[HSE] beta-Ga2O3 in C2/m, no. 12, point defect Rh(Ga), charge +2, spin 1, on the Ga site with 6 O at a mean 2.00 Å, about Cs symmetry, nucleus: Ga with 4 O at 1.81 to 1.91 Å, 3.38 Å from the atom with the most spin, mean of 2 alike (remark: the isotropic part lacks core polarization): principal value of A(⁶⁹Ga) closest to zero = -8.73 MHz, intermediate-magnitude principal value of the ⁶⁹Ga hyperfine tensor = -12.2 MHz, ⁶⁹Ga A-tensor eigenvalue of largest magnitude = -12.4 MHz
[HSE] wurtzite GaN in P63mc, S on N's site next to a vacancy of N, charge +1, spin 1/2, about C1 symmetry, nucleus: Ga with 4 N at 1.94 to 1.95 Å, 3.16 Å from the atom with the most spin (remark: the isotropic part lacks core polarization): principal value of A(⁶⁹Ga) closest to zero = 49.4 MHz, intermediate-magnitude principal value of the ⁶⁹Ga hyperfine tensor = 49.6 MHz, ⁶⁹Ga A-tensor eigenvalue of largest magnitude = 61.6 MHz